Task: estimate the LDA on r2SCAN+rVV10 geometries result for the Rh(111)/Pca2_1-Hf0.5Zr0.5O2(111)/Rh(111) junction in short circuit (6 cation planes thick, ordered alloy, fcc Rh strained to fit the film, abrupt single-domain model, polarization counted from cubic fluorite, with 1/2 F added for each outermost cation at its top interface) (remark: not checked against measurements).
Answer: excess energy of the P↑ state over the P↓ state -0.22 J m⁻²